DFT results

| Compound | System | Theory | Remark | Ga 2p chemical shift in binding energy, referenced to the average of all Ga sites in the defect-free film [eV] |
|---|---|---|---|---|
| Ga-Zn-O in the amorphous phase (Ga:Zn at. ratio 5:1) | Ga atom (neighbours O at 1.79, 1.83 and 1.83 Å; H at 1.59 Å; nearest metal Ga at 3.08 Å; 1.59 Å from the defect) at an O vacancy with two H 2.7 and 4.2 Å away (charge +2; as one H on metal and a hydroxyl; the missing O was bonded to 3 Ga; the metals nearest to the vacant site are Ga at 2.0 Å, Ga at 2.1 Å, Ga at 2.4 Å, Ga at 2.8 Å and Ga at 3.4 Å) | LAK ΔSCF on r2SCAN geometries | not checked against measurements; a learned potential made the glass; without the cell's charged background, about 0.2 eV higher per unit of positive charge | 0.06 |